DFT results

At the HSEsol level, MgCd3SeTe3 (space group P3m1) shows a computed bandgap energy of 1.29 eV.

At the HSE06+D3(BJ) level, C₈H₆N₂S₆ (space group P2₁/c, no. 14) shows a computed bandgap energy of 1.11 eV.

According to hybrid DFT (HSE06), BiGaPt₂Zr₂ (space group I-42d, no. 122) (+1% (110) biaxial strain) has a computed bandgap energy of 1.18 eV.

At the DFT (PBEsol) level, Ir₂NiPtSi₄ (space group Amm2, no. 38) (constrained to the Co₂PtNiSi₄ lattice) shows a computed bandgap energy of 0.00 eV.

At the DFT (PBEsol) level, BiN₃Pu₄ (space group Pm-3m, no. 221) shows a computed bandgap energy of 0.00 eV.

At the HSE06+D3 level, C₈H₈N₁₈O₈ (space group P-1, no. 2) (under biaxial strain of +2% in the (001) plane, other dimensions fixed) shows a computed bandgap energy of 3.02 eV.

According to DSH, NbO₄Tl (space group P2/c, no. 13) (constrained to the InNbO₄ lattice) has a computed bandgap energy of 4.53 eV.

At the r2SCAN-L level, C₄H₅BrClN₃ (space group P-1, no. 2) (+4.5% (001) biaxial strain) shows a computed bandgap energy of 2.63 eV.

At the mBEEF level, Mg2Ir2Ga3 (space group C2/m) (+2.4% biaxial strain in the (001) plane, other dimensions held) shows a computed bandgap energy of 0.00 eV.

At the hybrid DFT (HSE06) level, ScU3Cu8Si8 (space group I4mm) (+3% biaxial strain in the (001) plane) shows a computed bandgap energy of 0.00 eV.

According to DFT (LDA), HfS₂ (space group P6₃/mmc, no. 194) (constrained to the TiS₂ lattice) has a computed bandgap energy of 0.00 eV. In experiments on HfS2 (P-3m1), the band gap is 1.96 eV (n-type).

At the TPSS level, W2Mo2CrN5 (space group P3m1) (-1.5% uniaxial strain along [0001]) shows a computed bandgap energy of 0.00 eV.